Within r2SCAN, an O vacancy near the interface of HfO2/SiO2 on the Si(110) substrate (0.6 Å into the amorphous SiO2 from interface 2, the first interface of SiO2 with HfO2, at a site bonded to 2 Hf + 1 Si) (remark: one site in one model; a metastable level in HSE06; not converged with the cell's size; the same calculation in HSE06 missed its lab check) is found to have a thermodynamic charge-state transition energy (+1/0) from the top of the silicon valence band of 0.27 eV.
Within HSE06, a Si dangling bond (backed by three O) near the interface of nitrided SiO2 on Si(110) (6.1 Å into the amorphous SiO2 from interface 1) (remark: one site in one model; one charge is only metastable; a lower electronic state wasn't relaxed; a little of the charge lies in the stack's own bands; has a partly filled orbital; this method missed its lab check) is found to have a thermodynamic charge-state transition energy (0/-1) from the top of the silicon valence band of 2.06 eV.
an O vacancy near the interface of Si4O5N2 on Si(001) (2.7 Å into the amorphous Si4O5N2 from interface 2, at a site bonded to 2 Si) was studied in TASK (remark: one site in one model; one charge is only metastable; the same calculation in HSE06 missed its lab check), where its thermodynamic charge-state transition energy (+1/0) from the top of the silicon valence band equals -1.05 eV.
interstitial H near the interface of Al2O3 on Si(001) (0.2 Å into the Si from interface 2, the lower (001) face of Si against Al2O3, bonded to 1 O at charge +1, bonded to 1 Si at charge -1) was studied in r2SCAN (remark: one site in one model; not converged with the cell's size; its depth differs with its charge; the same calculation in HSE06 missed its lab check), where its thermodynamic charge-state transition energy (+1/-1) from the top of the silicon valence band equals 0.17 eV.